Computed values

With PBEsol, we obtain for tetragonal LaC2 (lanthanum dicarbide) (space group I4/mmm) (using the YC2 cell parameters) a lowest ω_opt(Γ) (< 0 if imaginary) of 372.5 cm⁻¹.
Calculations on monoclinic HfGe2TiO8 (space group C2/m) with PBEsol yield a lowest ω_opt(Γ) (< 0 if imaginary) of 94.64 cm⁻¹, an average high-frequency dielectric constant of 5.309 and a static refractive index n(0) averaged over directions of 2.304.